zirconium fluoride (ZrF4) in #14 was studied in rev-vdW-DF2, where its energy of a C2/c structure above this one equals 0.011 eV/atom and its energy of a P42/m structure above this one equals 0.003 eV/atom.